Compound, Space group, System, Theory, Remark, Result
perovskite modification of SrTiO3, -, "single-domain (110) thin film, -0.5% in-plane biaxial strain, P1 structure, pseudocubic notation with a ≤ b, 0 K, strain held fixed", DFT (PBEsol), "the same calculation in r2SCAN+rVV10 missed its lab check; a very soft mode makes the permittivity uncertain normal to the film; functionals disagree on whether it's polar; the cell is polar, so this may be a frozen ferroelectric's response; its symmetry isn't settled; omits the quantum motion that keeps real SrTiO3 non-polar", average static permittivity ⟨ε_s⟩ 720; static k value in the film thickness direction 1040; a-axis static dielectric constant 710; static ε_r along b 610; static permittivity ε_c 840
reaction Ti(CH3NCH2)(N(CH3)2)* → Ti(N(CH3)2)* + CH3NCH2* on Si-terminated TiSi(210) (axes b < c < a), -, -, optB88-vdW//rev-vdW-DF2, this method puts whole depositions too far uphill, reaction energy at infinite separation of the adsorbed species 1.09 eV
CHNH2 adsorbed on Ni/Si-terminated NiSi(111), -, -, rev-vdW-DF2, -, net adsorbate charge (Bader partitioning of the electron density) -1.31 e; adsorption-induced work function change at a coverage of one adsorbate per 1.16 nm² -0.85 eV; highest harmonic wavenumber of the adsorbate 3341 cm-1
4H-SiC, -, "C_Si-Si_C associate, 4H polytype, charge 0, Cs symmetry, atom: the defect's C, with 3 C and 1 Si as neighbours", r2SCAN meta-GGA, -, "Einstein frequency along the stiffest axis (all other atoms fixed) 872 cm-1; ν̃_E (intermediate-stiffness axis, all other atoms fixed) 650 cm-1; ν̃_E (softest axis, all other atoms fixed) 636 cm-1"
(0001)-oriented LaF3 surface, -, "reaction La(OCH3)2* + F* + Si(CH3)3(OCH3)(g) → La(OCH3)3* + SiF(CH3)3(g) at a top La atom (originally bonded to 9 F), 1.33 nm² surface cell", HSE06-D3(BJ)//r²SCAN+rVV10, not checked against measurements, ΔE_uptake of the ligand 0.07 eV
a free-standing (001) film of 8 cation layers cut from α-PbO2-type (Pbcn) GeO2, -, "indexed on a 4.3 × 5.3 × 4.8 Å cell, bare", r²SCAN+rVV10, this method missed its lab check, "bulk-referenced out-of-plane strain between cation planes 1 and 2 (labeled from the surface, two-face average) 1.9 %; bulk-referenced out-of-plane strain between cation planes 2 and 3 (labeled from the surface, two-face average) 0.6 %; bulk-referenced out-of-plane strain between cation planes 3 and 4 (labeled from the surface, two-face average) -0.2 %; bulk-referenced out-of-plane strain between cation planes 4 and 5 (labeled from the surface, two-face average) 0.1 %"
InGaZnO4 in the amorphous state, -, "Ga atom (bonded to 4 O; 2.70 Å from the defect) at interstitial H (charge -1; as a hydroxyl; nearest metals Zn at 2.3 Å, Zn at 2.5 Å, Ga at 2.6 Å, Zn at 2.6 Å and Ga at 2.7 Å)", r2SCAN meta-GGA, "not checked against measurements; a learned potential made the glass; metals trap two of the electrons, and in HSE06 such forms are almost never as stable as charge +1; without the cell's charged background, about 0.2 eV higher per unit of positive charge; with the core hole its sign may differ", "initial-state contribution to the Ga 1s binding energy shift from the average over Ga atoms in the defect-free film 0.31 eV; Ga 1s binding energy shift in the initial-state approximation, relative to the same atom without the defect 0.16 eV"
gas-phase reaction InMe2(OiPr) + H2O → InMe2(OH) + iPrOH, -, -, ωB97M-V//PBE0-D3(BJ), not checked against measurements, "heat of reaction at 298 K (ΔH, negative if exothermic) 1.6 kJ/mol; Δ_rG (298 K, 1 bar) -6 kJ/mol; Δ_rG (500 K, 1 bar) -13 kJ/mol; Δ_rG (700 K, 1 bar) -21 kJ/mol"
Nb, Im-3m, "substrate-free layer, 0.94 nm thick, parallel to the (110) plane, 4 monolayers", r2SCAN meta-GGA, not checked against measurements, excess energy with respect to bulk at 0 K 0.532 eV per atom; excess energy per unit nominal surface area at 0 K 2.19 J/m2
monoclinic (P21/c) ZrO2 with Y on 6.25% and Ce on 3.12% of cation sites and compensating vacancies on 1.56% of O sites, -, "σ = 0, single SQS configuration, Zr29Y2CeO63", HSE06 hybrid DFT, not checked against measurements, calculated energy gap (counting any defect levels) 3.79 eV
WZ AlN(0001) between W-terminated WN(0001) plates with no voltage across them, -, "8 cation layers thick, NiAs-type WN strained to match the film, abrupt interfaces, single domain", LDA on r²SCAN+rVV10 geometries, not checked against measurements, out-of-plane internal field E_int in the film (positive if parallel to the polarization) 4.1 MV/cm
the reaction SiCl* + H* → HCl* + Si* on Si-terminated MnP-type RhSi(011) (axes b < a < c), -, -, rev-vdW-DF2, -, "d_TS(Si-Cl), breaking bond 2.66 angstrom; chlorine-hydrogen distance in the activated complex (bond being formed) 1.58 angstrom; modulus of the imaginary harmonic frequency of the transition structure on a rigid slab 549 cm-1; transition-state net Bader charge of the adsorbate 0.19 e; change in forward activation energy on including zero-point energy -0.11 eV"
IrIn2, Fddd, "r2SCAN-relaxed structure, a < b < c", r²SCAN + Boltzmann transport with a constant relaxation time, this method missed its lab check on Hall coefficients for a constant mean free path, low-field Hall coefficient R_0 for H ∥ a at T = 295 K -1.46 ×10⁻¹⁰ m³/C; ordinary low-field Hall coefficient R_H for B ∥ b at 295 K (negative for electrons) 3.01 ×10⁻¹⁰ m³/C; ordinary weak-field Hall coefficient at 295 K with the field along the c axis (negative for electron-like carriers) 1.33 ×10⁻¹⁰ m³/C; orientationally averaged weak-field ordinary Hall coefficient at 295 K 0.961 ×10⁻¹⁰ m³/C
gaseous In(SiMe3)Cl2, -, name: dichloro(trimethylsilyl)indium, binary-encounter-Bethe (BEB) theory on Hartree-Fock orbitals with an ωB97M-V threshold, not checked against measurements, total electron impact ionisation cross-section at 70 eV 21.3 Å²; total electron impact ionisation cross-section at 100 eV 20.6 Å²; total electron impact ionisation cross-section at 200 eV 16.3 Å²; total electron impact ionisation cross-section at 500 eV 9.55 Å²; total electron impact ionisation cross-section at 1000 eV 5.80 Å²
oxygen vacancy near the a-Al2O3/a-In3GaZn2O8 interface, -, "within non-crystalline In3GaZn2O8, 2.6 Å from interface no. 1", r2SCAN meta-GGA, one site in one model; shallow levels aren't counted; the defect moves or rebonds away from this site; a lower structure may be missing, lowest-formation-energy charge state across the whole amorphous In3GaZn2O8 band gap 2 e
charge-compensated La/Y co-doped polar orthorhombic Hf0.5Zr0.5O2 (Pca2_1) with La on 3.12% and Y on 3.12% of cation sites and vacancies on 1.56% of O sites, -, "no applied stress, Hf15Zr15LaYO63 quasirandom supercell (one configuration), homogeneous reversal via polar-spacer layer interchange", DFT (PBEsol), not checked against measurements, end-point energy difference of the switching path (final minus initial) at fixed dopant arrangement 16.5 meV per formula unit; half of the polarisation reversal 2P_s along the c-axis 48.3 μC/cm²
reaction Ni(EtCp)* + O* → Ni* + cyclo[C(CH2CH3)(O)CHCHCHCH]* on Ni(111), -, -, rev-vdW-DF2, this method puts whole depositions too far uphill, reaction energy at infinite separation of the adsorbed species 1.26 eV
clean InN(10-10) surface, -, "neutral Ga atom on In's site, 1.61 nm² surface cell", RPBE//r²SCAN+rVV10, r2SCAN+rVV10 missed its lab check, "E_seg (layer 6 → top layer), negative if favorable -0.24 eV; segregation energy from the 6th to the 2nd atomic layer, negative if favorable -0.18 eV; energy change on moving the atom from the sixth layer to the third layer -0.01 eV; segregation energy from layer 6 to layer 4, negative if favorable -0.02 eV"
hydrogen-terminated germanium (110) with one Ge-H bond per top-layer atom, -, "etch step (*Ge)(*GeH)2GeH + HF(g) + H2O(g) → (*Ge)(*GeH)GeHF + *GeH2 + H2O(g) (HF breaking the Ge-Ge chain bond, with H2O as the proton's relay), 1.36 nm² surface cell", HSE06-D3(BJ)//r²SCAN+rVV10, not checked against measurements, total adsorption energy of the two co-adsorbed reactants (negative for exothermic adsorption) -0.66 eV; energy of reaction for infinitely separated reactants and products 0.70 eV; ΔE_rxn from isolated reactants to adsorbed products (before desorption) 0.43 eV; desorption energy E_des of the volatile product 0.27 eV
dissociative electron attachment to gas-phase TiOBr2 yielding TiOBr⁻ + Br, -, -, PBE0-D3(BJ)//ωB97X-D3(BJ), not checked against measurements, thermochemical threshold at 0 K 2.22 eV
SiCl3I(ads) → SiCl3(ads) + I(ads) on Si-terminated PtSi(011) (axes b < a < c), -, -, rev-vdW-DF2, not checked against measurements, reaction energy at infinite separation of the adsorbed species -1.61 eV
the gas-phase dissociative ionization e⁻ + AlCl3(OH2) → AlCl3 + H2O⁺ + 2 e⁻, -, -, PBE0-D3(BJ)//ωB97X-D3(BJ), not checked against measurements, thermochemical threshold at 0 K 13.51 eV
pristine β-Si3N4(0001), -, "adsorbed product of the step Hf(NEtMe)4 → Hf(NEtMe)3* + NEtMe*, adsorbate coverage of 0.67 per nm²", r²SCAN on r²SCAN+rVV10 geometries, "the surface is metastable, as it has a lower form; the product may have lower forms", adsorbate-induced vacuum level shift relative to the adsorbate-free surface -2.16 eV
Ge-Ge oxidation in Ge(GeH3)(SiH3)(OH)-GeH3 (SiGe model cluster) by H2O2(aq), -, "with 3 extra water molecules treated explicitly, 1 mol L⁻¹ etchant, oxidation via a multistep mechanism", PBE0-D3(BJ)/SMD//B3LYP-D4, this method missed its lab check; ωB97M-V's barriers for Ge and SiGe are far above those from measured etch rates, "overall free-energy barrier ΔG‡ (25 °C, largest climb from the reactants or any earlier minimum) 134.5 kJ/mol; log10 k (Eyring, per bond, k in s⁻¹, 25 °C, 1 M etchant) -10.8"